Simulation summary

amorphous-phase InGaZnO4, Ga atom (neighbours O at 1.84, 1.84 and 1.90 Å; nearest metal Zn at 3.03 Å; 1.73 Å from the defect) with the most spin in its sphere at an O vacancy (charge +1; the missing O was bonded to 1 Ga and 2 Zn; nearest metals Ga at 1.7 Å, Zn at 2.1 Å, Zn at 2.4 Å, Ga at 3.2 Å and Ga at 3.4 Å) by HSE06 on r²SCAN geometries (remark: not checked against measurements; a learned potential made the glass; it may ionize in a larger cell; this method's Ga and In couplings were 30 to 70% too small in two measured radicals; the isotropic part lacks core polarization; this form is never the stable one in HSE06) → isotropic ⁶⁹Ga hyperfine interaction A_iso 2123 MHz, principal value of A(⁶⁹Ga) with the smallest magnitude 2057 MHz, principal ⁶⁹Ga hyperfine coupling constant of intermediate magnitude 2057 MHz, principal ⁶⁹Ga hyperfine coupling constant of largest magnitude 2254 MHz
amorphous-phase Ga2O3, Ga atom (neighbours O at 1.87, 1.89, 1.92, 1.97 and 1.99 Å; nearest metal Ga at 2.90 Å; 4.7 Å from the defect) at an O vacancy (charge +1; the missing O was bonded to 3 Ga; nearest metals Ga at 1.7 Å, Ga at 2.1 Å, Ga at 2.4 Å, Ga at 3.2 Å and Ga at 3.4 Å) by LAK on r²SCAN geometries (remark: not checked against measurements; a learned potential made the glass; the isotropic part lacks core polarization; this form is never the stable one in HSE06) → isotropic ⁶⁹Ga hyperfine interaction A_iso 144 MHz, principal value of A(⁶⁹Ga) with the smallest magnitude 140 MHz, principal ⁶⁹Ga hyperfine coupling constant of intermediate magnitude 140 MHz, principal ⁶⁹Ga hyperfine coupling constant of largest magnitude 153 MHz